Calculated properties

With AM05, we obtain for a neutral Au antisite on the Ge site in Ca3AuIn3Ge2 (calcium gold indium germanide) in P31m, no. 157 (simulation box of 27 atoms) a D(E) averaged from about 0.4 eV below to about 0.4 eV above EF of 0.302 states/eV per atom.

With r2SCAN+rVV10, we obtain for the (001) surface of MoCoNi2 intermetallic in Cmcm, no. 63 (4.1 Å thin film) a D(E) averaged from about 0.2 eV below to about 0.2 eV above EF of 0.665 states/eV per atom.

Calculations on the (10-10) surface of ZrNbMn4 in P-3m1 (4.2 Å film) with DFT-r2SCAN yield an average nearest-neighbor distance of 2.554 Å, a slab thickness between the outermost nuclei of 3.351 Å and a minimum interatomic distance of 2.409 Å.

With vdW-DF-C09, we obtain for Na substituting for Al (site 2 of 3) in FeAl6 in Cmcm (1 in 24) (remark: doubtful: it includes the strain energy of another functional's geometry) a substitution energy E_sub of 1.25 eV.

Calculations on PdCsO6I in P312, no. 149 with r2SCAN+D3(BJ)-ATM (remark: doubtful) yield a hole eff. mass (directional harmonic avg.) of 4.152 m_e.

With DFT-HSE06, we obtain for a neutral Ni antisite on the vanadium site (site 1 of 2) in V3NiO8 (vanadium nickel oxide) in C2, no. 5 (simulation box of 24 atoms) a D(E) averaged from about 0.4 eV below to about 0.4 eV above EF of 0.004 states/eV per atom, a total spin moment per cell of 7 μ_B and a largest local spin magnetic moment μ_spin of 2.118 μ_B.

Calculations on a neutral O monovacancy (4-fold site) in AlBaP2O8 in P-3m1, no. 164 (36-atom simulation cell, with respect to the elemental phases) with DFT-HSE06 (remark: doubtful: it includes the strain energy of another functional's geometry) yield a formation energy E_f of -1.26 eV.

Calculations on a N substitutional on O (next to 1 Nb) in NbMoO5 (niobium molybdenum oxide) in P4/nmm, no. 129 (substitution level 1/20) with DFT-r2SCAN yield a lattice constant a of 6.963 Å, a lattice parameter c of 4.101 Å, a mean nearest-neighbor distance dNN of the dopant site of 1.756 Å and a per-atom volume change ΔV/V0 of 1.376 %.

With DFT-HSE06, we obtain for a neutral Pt antisite on the Ca site in Ca2Pt3Cu intermetallic in R-3m, no. 166 (24-atom simulation cell, with respect to the elemental phases) (remark: doubtful: it includes the strain energy of another functional's geometry) a formation energy E_f of 1.60 eV.

With DFT (LDA), we obtain for a neutral H vacancy (site 1 of 3) in LiH3NI in P21 (24-atom cell) (remark: doubtful: differences from other cells or methods may come from unequal k-meshes, smearings or other settings) a largest local spin magnetic moment μ_spin of 0.735 μ_B.

Calculations on RbCoBiCl6 (rubidium cobalt bismuth chloride) in P312, no. 149 with r2SCAN+rVV10 yield a net magnetic moment μ of 0.33 Bohr magnetons per atom.

Calculations on Sc2Au3In intermetallic in P-3m1, no. 164 with DFT-PBEsol yield a D(E) averaged from about 0.4 eV below to about 0.4 eV above EF of 0.509 states/eV per atom.

Calculations on Cs3Ag3As2 (cesium silver arsenide) in R-3m, no. 166 with mTASK yield a conduction-band effective mass of 0.43 m_e.

Calculations on a neutral vanadium antisite on the Hf site (site 2 of 2) in Hf4VC5 (hafnium vanadium carbide) in R-3m, no. 166 (30-atom simulation cell, with respect to the elemental phases) with r2SCAN+SOC (remark: doubtful: it includes the strain energy of another functional's geometry) yield a formation energy E_f of 1.77 eV.

With DFT-PBEsol, we obtain for the (11-20) surface of LaAg2Sn in P63/mmc (11.9 Å film) a D(E) averaged from about 0.2 eV below to about 0.2 eV above EF of 0.661 states/eV per atom.

Calculations on the (11-20) surface of RuNi intermetallic in P3m1, no. 156 (6.6 Å thin film) with DFT-HSE06 yield a D(E) averaged from about 0.2 eV below to about 0.2 eV above EF of 0.852 states/eV per atom.

Calculations on a neutral Cr vacancy in CrSeBr in P3m1 (27-atom cell) with r2SCAN+rVV10 (remark: doubtful) yield a total spin moment per cell of 21 μ_B and a largest local spin magnetic moment μ_spin of 3.076 μ_B.

Calculations on the (100) surface of Ni4Cu3Al in I4/mmm (5.4 Å film) with DFT-PBEsol yield a D(E) averaged from about 0.2 eV below to about 0.2 eV above EF of 0.940 states/eV per atom.

Calculations on a neutral Al antisite on the Mg site (next to 1 Al, 1 Cu and 10 Mg) in Mg14CuAl intermetallic in P-6m2, no. 187 (simulation box of 48 atoms) with DFT-r2SCAN yield an average displacement of first-nearest-neighbor atoms away from the defect site of -0.052 Å and a max. displacement of host atoms of 0.179 Å.

Calculations on a neutral W monovacancy (site 2 of 3) in TaW6Mo intermetallic in Cmmm, no. 65 (simulation box of 32 atoms) with r2SCAN+rVV10 yield a D(E) averaged from about 0.4 eV below to about 0.4 eV above EF of 0.444 states/eV per atom.

Calculations on Ag3Cu intermetallic in R-3m, no. 166 with EAM (force field) yield an atomic volume of 15.8 Å³/atom.

Calculations on a Nb substitutional on Ti (site 2 of 2) in SnTi4PN2 in P-6m2, no. 187 (substitution level 1/16) with DFT-HSE06 yield a substitution energy E_sub of 0.97 eV.

With DFT-r2SCAN, we obtain for the (101) surface of CuAl2-type Cr2B (6.5 Å thin film) a D(E) averaged from about 0.2 eV below to about 0.2 eV above EF of 0.863 states/eV per atom.

With EV93, we obtain for the (010) surface of In2F3 (indium fluoride) in C2/m, no. 12 (8.6 Å thin film) an electron affinity (EA) of 3.08 eV.

With DFT-r2SCAN, we obtain for the (010) surface of MgGa intermetallic in Cmcm, no. 63 (9.8 Å thin film) an electron work function of 3.65 eV.

Calculations on the (001) surface of Bi2O2S in Pnnm, no. 58 (9.5 Å thin film) with DFT-r2SCAN yield an electron affinity (EA) of 4.03 eV.

With SCAN+rVV10, we obtain for a Na substitutional on Ca (site 2 of 2) in Ca2ScAgTe4 (calcium scandium silver telluride) in P2/m, no. 10 (substitution level 1/8) (remark: doubtful: it includes the strain energy of another functional's geometry) a substitution energy E_sub of 2.02 eV.

With DFT-HSE06, we obtain for a neutral Hf antisite on the Nb site in HfNb2B4 (hafnium niobium boride) in Immm, no. 71 (35-atom simulation cell, with respect to the elemental phases) (remark: doubtful: it includes the strain energy of another functional's geometry) a formation energy E_f of 0.08 eV.

Calculations on a neutral Te monovacancy (next to 2 Cd and 2 Mg) in MgCd2HgTe4 (magnesium cadmium mercury telluride) in Amm2, no. 38 (32-atom simulation cell, with respect to the elemental phases) with DFT-r2SCAN yield a formation energy E_f of 3.16 eV.

Calculations on a Co substitutional on Mn (site 2 of 2) in α-MoMnO4 in C2/m, no. 12 (substitution level 1/4) with r2SCAN+rVV10 (remark: not the ground state) yield a total spin moment per cell of 18 μ_B and a largest local spin magnetic moment μ_spin of 4.230 μ_B.

Calculations on the (11-20) surface of NaFeH3 (sodium iron hydride) in P63/mmc, no. 194 (7.5 Å thin film) with PBEsol+DMFT yield a maximum PM-phase persistent d-shell moment of 1.413 μ_B and a max. d-shell μ_inst of 1.982 μ_B.

Calculations on the (101) surface of MnRaSbF in P4/nmm, no. 129 (8.2 Å thin film) with HSE03 (remark: not the ground state; doubtful) yield an electron work function of 1.75 eV.